We ran DFT (PBEsol) on Ta2CrRu (P4/mmm) and found that its Debye temperature (elastic) is 367.1 K.